Within GGA-PBE, rutile titanium dioxide [P42/mnm] is found to have a net spin moment of 0.00 Bohr magnetons per atom.
Within HSE, Cs2BaSrBi2 [P4/nmm] is found to have a computed band-gap energy of 1.14 eV.
Within r²SCAN, CuMnWO6 [P-421m] is found to have an average volume per atom of 10.3 A^3/atom.
Within r²SCAN+rVV10, SnSb2Te4 [R-3m] is found to have a computed band-gap energy of 0.34 eV.
Mn3GaV2O8 [P1] was studied in r²SCAN, where its D_calc equals 5.07 g/cm^3, its energy relative to competing phases equals 30 meV/atom and its cohesive energy per atom equals 5.43 eV/atom.
Within r²SCAN+rVV10, CsCoCl4 [P-1] is found to have an average volume per atom of 25.3 A^3/atom.
HfMn6Ga2Ge4 [P6/mmm] was studied in r²SCAN, where its largest atomic magnetic moment equals 2.45 μB, its saturation magnetic polarisation Js equals 0.82 T, its magnitude of the spin polarization at the Fermi level equals 30 % and its min(E_non-FM) − EFM equals 25.3 meV per magnetic atom.
Fe3Zn [P4/mmm] was studied in r²SCAN, where its average volume per atom equals 12.1 A^3/atom.